Computed values

At the PBEsol level, AgReO4 [I-4] shows a formation energy per atom of -1.2 eV atom⁻¹. In experiments on AgReO4 (I41/a), the formation enthalpy is -736.38 kJ/mol, or -1.272 eV/atom.
According to PBEsol, BeTi [#221] has a directionally averaged linear coefficient of thermal expansion (CTE) at 300 K of 7.428 10⁻⁶/K and a macroscopic Grüneisen parameter at 300 K of 1.112.